| compound | symmetry | functional | result |
|---|---|---|---|
| Gd2PBr2 | P-3m1 | r2SCAN+rVV10 | formation enthalpy -2.0 eV atom⁻¹ |
| HMnO4P | Cc, No. 9 | r2SCAN+U | net spin moment 0.0 Bohr magnetons per atom |